DFT results

* monoclinic Ca2CN2Cl2 in C2/m: PBEsol mean atomic volume 17.8 Å³ per atom
* VCr2 in Fd-3m: WC mean atomic volume 12.2 Å³ per atom
* hexagonal NaBrF2 in P6_3/mmc, under uniaxial strain of -1% in the [0001] direction: r2SCAN mean atomic volume 18.0 Å³ per atom
* rhombohedral GaAl4N2As3 in R3m, (0001) biaxial strain, ε = +1.5%: r²SCAN+SOC mean atomic volume 17.9 Å³ per atom